According to r2SCAN+rVV10//rev-vdW-DF2, BH3 adsorbed on Mo(110) precovered with 8.0 O per nm² (1.12 nm² cell) (remark: the same calculation in rev-vdW-DF2 missed its lab check on clean surfaces; the layer rearranges into a higher form than its reference, and a lower one may exist) has a ΔE_ads (negative for stable adsorption) of -2.25 eV and an adsorption energy difference from the bare surface (positive if weaker) of 0.94 eV.